At the r2SCAN+rVV10 level, the ligand transfer F* + TiCl4 → Cl* + TiFCl3, which hands Cl to a top Al atom (originally bonded to 6 F) on sixfold-coordinated site on the α-AlF<sub>3</sub> (01-12) surface (in-plane supercell area: 1.92 nm2) shows a Cl-Al separation at the saddle point (bond formed in the reaction) of 2.88 Å, a Ti-F separation at the saddle point (bond formed in the reaction) of 1.76 Å, a titanium-chlorine distance in the transition-state geometry, for the bond that breaks of 3.86 Å, a fluorine-aluminum distance in the transition-state geometry, for the bond that breaks of 2.60 Å and a minimum possible magnitude of the TS imaginary frequency of 72 cm^-1.